Calculated properties

| Compound | Space group | Theory | Result |
|---|---|---|---|
| PdNi$_{5}$ intermetallic | P$\bar{6}$2m | SevenNet-0 (machine-learned potential) | Hill-averaged shear modulus G$_{H}$ 67.42 GPa; modulus of elasticity (Hill average) 182.5 GPa; stiffness matrix element C11 292.2 GPa; stiffness matrix element C12 172.7 GPa; stiffness matrix element C13 143.8 GPa; stiffness matrix element C33 366.2 GPa |
| CaNiOS | Cmc2$_{1}$ | MACE-MPA-0 (machine-learned potential) | Hill-averaged shear modulus G$_{H}$ 36.32 GPa; modulus of elasticity (Hill average) 91.17 GPa; maximum phonon frequency at Γ (simulation cell) 404.9 cm-1; Poisson's ratio (Hill) 0.255; longitudinal wave speed c$_{L}$ in a polycrystal 5.605 km s⁻¹; polycrystalline transverse sound velocity 3.213 km s⁻¹ |
| Mg$_{3}$Pb$_{4}$S$_{3}$Se$_{4}$ | R3m | PET-OMAD-S (machine-learned potential) | Hill-averaged shear modulus G$_{H}$ 29.65 GPa; modulus of elasticity (Hill average) 75.80 GPa; stiffness matrix element C11 85.52 GPa; stiffness matrix element C12 36.70 GPa; stiffness matrix element C13 42.94 GPa; stiffness matrix element C33 99.33 GPa |
| Al$_{7}$PAs$_{4}$Sb$_{2}$ | R3m | PBEsol | Hill-averaged shear modulus G$_{H}$ 36.14 GPa; modulus of elasticity (Hill average) 91.88 GPa; stiffness matrix element C11 121.2 GPa; stiffness matrix element C12 41.85 GPa; stiffness matrix element C13 35.84 GPa |